Calculations on rhombohedral silver lutetium sulfide AgLuS2 in R-3m, rhombohedral with PBEsol yield a calculated electronic band gap of 1.84 eV.
Calculations on hexagonal GeSiO4 in P6_3, hexagonal (biaxially strained by -2% in the (0001) plane) with revPBE+D3(BJ) yield a calculated electronic band gap of 4.42 eV.
With HSE06@PBE, we obtain for monoclinic magnesium cadmium zinc oxide MgCd2ZnO4 in Pm, monoclinic (biaxially strained by +0.8% in the (100) plane) a calculated electronic band gap of 2.02 eV.
With PBEsol, we obtain for trigonal Ga3Al3As5Sb in P3m1, trigonal (biaxially strained by +1% in the (0001) plane) a calculated electronic band gap of 0.00 eV.
With rSCAN, we obtain for trigonal Hf2Se3Te in P-3m1, trigonal a calculated electronic band gap of 0.00 eV.
Calculations on cubic SnSiO4 in F-43m, cubic with PBEsol yield a calculated electronic band gap of 2.95 eV.
With PBE0, we obtain for NiAs-type MnSe (+2% biaxial strain in (0001), no Poisson relaxation) a calculated electronic band gap of 2.70 eV. In experiments on unstrained MnSe (NaCl type, Fm-3m), the band gap is 2.5 eV.
Calculations on a sheet of HfSnS2Se2 (-1% uniaxial strain in its plane, at right angles to a shortest lattice vector) with HSE06 yield a calculated electronic band gap of 0.55 eV.